MnPtFe6 (P-6m2)
functional: r2SCAN
density of states within about 0.2 eV of the Fermi level: 0.824 states/eV per atom
spin polarisation near the Fermi level: -64.93 %
largest spin moment on one atom: 3.720 μB

Co2InAg3Ru4 (Amm2), constrained to the Co2InAg3Cu4 lattice
functional: PBEsol
density of states within about 0.2 eV of the Fermi level: 1.122 states/eV per atom
spin polarisation near the Fermi level: -16.79 %
largest spin moment on one atom: 0.706 μB

Fe6PtPd (Fm-3m)
functional: MS2
density of states within about 0.2 eV of the Fermi level: 1.010 states/eV per atom
spin polarisation near the Fermi level: -70.83 %
largest spin moment on one atom: 2.865 μB

SrCa3Mg4 (P4/mmm)
functional: mBEEF
density of states within about 0.2 eV of the Fermi level: 0.778 states/eV per atom

ZrNiPdSi2 (I-4m2)
functional: LDA
density of states within about 0.2 eV of the Fermi level: 0.601 states/eV per atom

SbGa3N2P2 (P3m1)
functional: PBEsol
density of states within about 0.2 eV of the Fermi level: 0.198 states/eV per atom

rhombohedral Bi (R-3m), +1.5% uniaxial strain along [11-20]
functional: MGGAC
remark: doubtful: the k-mesh, or the interpolation on it, may be too coarse
density of states within about 0.2 eV of the Fermi level: 0.053 states/eV per atom

A15 V3Ge, +1% [110] uniaxial strain
functional: r2SCAN
density of states within about 0.2 eV of the Fermi level: 1.393 states/eV per atom
energy relative to the unstrained cell: 0.303 meV/atom
uniaxial stress, positive in tension: 1.285 GPa